DFT results

compound & symmetry & system & functional & remark & result \\
\hline
tetragonal strontium titanate & I4/mcm & V_O-H_i, charge +1, Cs but nearly C2v symmetry, local vibrational mode: the 2nd highest of 3, a bend or wag of H across its bonds to Ti and Ti & r2SCAN meta-GGA & the perfect host has unstable modes in r2SCAN; the H fills the vacancy; may lie within the host's longitudinal optical band & share of the mode's kinetic energy (on the defect's H) 0.94; angle of the motion from the c axis (for the defect's H) 11 degrees \\
C-type yttrium oxide & - & N_O-H_i, charge 0, C1 symmetry, local vibrational mode: the 2nd highest of 3, a bend or wag of H across its bond to N & r2SCAN meta-GGA & - & share of the mode's kinetic energy (on the defect's H) 0.96; share of the mode's kinetic energy (on the defect's N) 0.02; angle of the motion from a ⟨111⟩ direction (for the defect's H) 25 degrees \\
hafnon (hafnium silicate) & - & B_Si-V_O, charge 0, Cs symmetry, local vibrational mode: the highest of 2 & r2SCAN meta-GGA & - & share of the mode's kinetic energy (on the defect's B) 0.69; share of the mode's kinetic energy (on an O 1.39 Å from the defect's B) 0.13; share of the mode's kinetic energy (on an O 1.40 Å from the defect's B, the higher in share of 2 such) 0.05; share of the mode's kinetic energy (on an O 1.40 Å from the defect's B, the lower in share of 2 such) 0.05; angle of the motion from the c axis (for the defect's B) 25 degrees \\
β-gallium oxide & C2/m & Mg_Ga-Si_Ga, charge 0, at a 6-fold site of Ga and a 4-fold site of Ga, C1 symmetry, local vibrational mode: the 3rd highest of 4, mainly a stretch of O-Si & r2SCAN meta-GGA & - & share of the mode's kinetic energy (on an O 1.65 Å from the defect's Si) 0.48; share of the mode's kinetic energy (on the defect's Si) 0.28; share of the mode's kinetic energy (on an O 1.63 Å from the defect's Si) 0.08; share of the mode's kinetic energy (on an O 1.66 Å from the defect's Si) 0.03 \\
rutile tin dioxide & P42/mnm & Ga_Sn-N_O, charge +4, C1 symmetry, local vibrational mode: the 3rd highest of 4 found about its light atoms & r2SCAN meta-GGA & may lie within the host's longitudinal optical band & share of the mode's kinetic energy (on an O 1.26 Å from the defect's N) 0.42; share of the mode's kinetic energy (on an O 1.27 Å from the defect's N) 0.42; share of the mode's kinetic energy (on the defect's N) 0.15 \\
cubic indium phosphide & F-43m & P_In defect, charge 0, C3v symmetry, local vibrational mode: the highest of 6, 2-fold degenerate & r2SCAN meta-GGA & - & share of the mode's kinetic energy (on the defect's P) 0.53; share of the mode's kinetic energy (on a P 2.26 Å from the defect's P, the highest in share of 3 such) 0.15; share of the mode's kinetic energy (on a P 2.26 Å from the defect's P, the 2nd highest in share of 3 such) 0.14; share of the mode's kinetic energy (on a P 2.26 Å from the defect's P, the 3rd highest in share of 3 such) 0.14 \\
zincblende gallium phosphide & - & V_P-H_i, charge +2, C3v symmetry, local vibrational mode: the highest of 2, mainly a stretch of Ga-H & r2SCAN meta-GGA & - & share of the mode's kinetic energy (on the defect's H) 0.99; angle of the motion from a ⟨111⟩ direction (for the defect's H) 0 degrees \\
h-BN & P63/mmc & C on B's site next to N on B's site, at the measured lattice, charge 0, C1 symmetry, local vibrational mode: the only one, mainly a stretch of N-C & r2SCAN meta-GGA & may lie within the host's longitudinal optical band & share of the mode's kinetic energy (on the defect's C) 0.48; share of the mode's kinetic energy (on an N 1.28 Å from the defect's C) 0.33; angle of the motion from the c axis (for the defect's C) 80 degrees \\
zincblende gallium arsenide & F-43m & N_As-V_As, charge +3, Cs symmetry, local vibrational mode: the 3rd highest of 3 & r2SCAN meta-GGA & - & share of the mode's kinetic energy (on the defect's N) 0.94; angle of the motion from a ⟨111⟩ direction (for the defect's N) 0 degrees \\
4H-SiC & P63mc & C on Si's site next to vanadium (V, which isn't a vacancy) on Si's site, 4H polytype, charge -1, C1 symmetry, local vibrational mode: the 5th highest of 5 found about its light atoms, mostly of atoms other than the defect's C, in a phonon gap & r2SCAN meta-GGA & the defect has a further local mode, which wasn't calculated & share of the mode's kinetic energy (on a C 1.70 Å from the defect's C) 0.30; share of the mode's kinetic energy (on a nearby C, the higher in share of 2 such) 0.16; share of the mode's kinetic energy (on a C 1.69 Å from the defect's C) 0.11; share of the mode's kinetic energy (on the defect's C) 0.09; share of the mode's kinetic energy (on a nearby C, the lower in share of 2 such) 0.08 \\
wurtzite zinc oxide & - & N_O-S_O, charge +2, C1 symmetry, local vibrational mode: the 3rd highest of 4, mainly a stretch of Zn-S, in a phonon gap & r2SCAN meta-GGA & - & share of the mode's kinetic energy (on the defect's S) 0.63; share of the mode's kinetic energy (on a Zn 2.30 Å from the defect's S) 0.12; share of the mode's kinetic energy (on the defect's N) 0.11; angle of the motion from the c axis (for the defect's S) 69 degrees \\
sphalerite (zinc sulfide) & - & Al_Zn-Na_Zn, charge 0, Cs symmetry, local vibrational mode: the 4th highest of 5 found about its light atoms, mostly of atoms other than the defect's Al & r2SCAN meta-GGA & the defect has a further local mode, which wasn't calculated; may lie within the host's longitudinal optical band & share of the mode's kinetic energy (on an S 2.27 Å from the defect's Al) 0.11; share of the mode's kinetic energy (on an S 2.29 Å from the defect's Al, the higher in share of 2 such) 0.11; share of the mode's kinetic energy (on an S 2.29 Å from the defect's Al, the lower in share of 2 such) 0.10; share of the mode's kinetic energy (on an S 2.22 Å from the defect's Al) 0.09; share of the mode's kinetic energy (on a nearby S, the highest in share of 3 such) 0.08; share of the mode's kinetic energy (on a nearby S, the 2nd highest in share of 3 such) 0.07 \\
cubic BAs & F-43m & C on As's site next to Si on B's site, charge 0, C3v symmetry, local vibrational mode: the highest of 9 & r2SCAN meta-GGA & - & share of the mode's kinetic energy (on the defect's C) 0.68; share of the mode's kinetic energy (on the defect's Si) 0.07; share of the mode's kinetic energy (on a B 1.72 Å from the defect's C, the highest in share of 3 such) 0.07; share of the mode's kinetic energy (on a B 1.72 Å from the defect's C, the 2nd highest in share of 3 such) 0.07; share of the mode's kinetic energy (on a B 1.72 Å from the defect's C, the 3rd highest in share of 3 such) 0.07; angle of the motion from a ⟨111⟩ direction (for the defect's C) 0 degrees \\
diamond-cubic Ge & Fd-3m & N on Ge's site next to N on Ge's site, at the measured lattice, charge 0, D3d symmetry, local vibrational mode: the highest of 3, shared by the defect's N and N, 2-fold degenerate & r2SCAN meta-GGA & the cell may be too small & share of the mode's kinetic energy (on one of the defect's two N) 0.53; share of the mode's kinetic energy (on the other of the defect's two N) 0.39; share of the mode's kinetic energy (on a Ge 1.95 Å from the defect's N) 0.02 \\
CuAu-I ordered InGaAs2 & - & C_As-C_As, In and Ga in alternate (001) planes (the real alloy is mostly random), charge +2, C1 symmetry, local vibrational mode: the 2nd highest of 4 found about its light atoms & r2SCAN meta-GGA & - & share of the mode's kinetic energy (on one of the defect's two C) 0.44; share of the mode's kinetic energy (on the other of the defect's two C) 0.41; share of the mode's kinetic energy (on a Ga 2.01 Å from the defect's C) 0.11; share of the mode's kinetic energy (on a Ga 2.08 Å from the defect's C) 0.04; angle of the motion from the c axis (for one of the defect's two C) 81 degrees \\
C & Fd-3m & Ge on C's site next to interstitial H, charge +1, C1 symmetry, local vibrational mode: the highest of 2, an asymmetric C-H-C stretch & r2SCAN meta-GGA & - & share of the mode's kinetic energy (on the defect's H) 0.97; angle of the motion from a ⟨111⟩ direction (for the defect's H) 2 degrees \\